Calculated properties

WC run on YScN2 (P4/mmm) finished: softest optical mode frequency at q = 0 (negative if unstable) = -150.3 cm-1
PET-OMat-S+D3(BJ) (machine-learned potential) run on Sr2PdO3 (#71), uniaxial strain ε = +2% along [001] finished: energy difference ΔE with respect to the unstrained lattice = 4.061 meV per atom, σ (uniaxial, tension positive) = 4.169 GPa
vdW-DF-cx run on ordered Mg0.5Zn0.5Se (#156) finished: stiffness matrix element C13 = 35.59 GPa, stiffness matrix element C33 = 85.55 GPa, stiffness matrix element C44 = 13.13 GPa
r2SCAN run on Mo6PbSe4S4 (#2), (001) in-plane biaxial strain of +1% (remark: doubtful: the average over energy may be far from the value at the Fermi level itself, and can even change the other way) finished: N(E) within ~0.4 eV of EF = 0.428 states/eV per atom
MACE-MPA-0 (machine-learned potential) run on Rb4VS4 (P-43m), +2% biaxial strain in the (110) plane finished: energy difference ΔE with respect to the unstrained lattice = 1.201 meV per atom, mean in-plane stress σ∥ (positive = tensile) = 0.297 GPa
PET-OMat-S+D3(BJ) (machine-learned potential) run on ordered Mg0.5Zn0.5O (#26), +2% [100] uniaxial strain, lateral dimensions fixed finished: softest optical mode frequency at q = 0 (negative if unstable) = 100.4 cm-1
r2SCAN+rVV10 run on CuBr-IV (#129) finished: softest optical mode frequency at q = 0 (negative if unstable) = 36.67 cm-1
PBEsol run on TiNbAl6 (#12), (100) in-plane biaxial strain of -2.4% finished: distance from aluminum to the furthest atom in its first coordination sphere = 2.883 Å, εzz (z normal to the (100) plane) = 0.912 %